Simulation summary

* barium copper scandium sulfide BaCuScS₃ [Cmcm, orthorhombic]: a search for surface states (r2SCAN) calculated reach of empty surface states into the gap 0.00 eV, calculated reach of filled surface states into the gap 0.00 eV, calculated part of the gap that surface states fill 0.00 eV
* SrGa₂B₂O₇ [Cmcm, orthorhombic]: r2SCAN+rVV10 calculated least direct gap 4.90 eV
* calcium beryllium cobalt oxide Ca₃BeCo₁₆O₃₂ [P1, triclinic]: r2SCAN+U formation energy -1.4 eV per atom
* Rb₄OI₂ (1 0 0) [I4/mmm, tetragonal]: r²SCAN surface energy 0.2 J/m²